Ir7Ga [Fm-3m] by r2SCAN meta-GGA => dNN(Ir–Ga) 2.72 Å, nearest-neighbour Ir–Ir distance 2.72 Å
K2BeF4 [Pnma] by r2SCAN meta-GGA => dNN(Be–F) 1.54 Å, dNN(K–F) 2.63 Å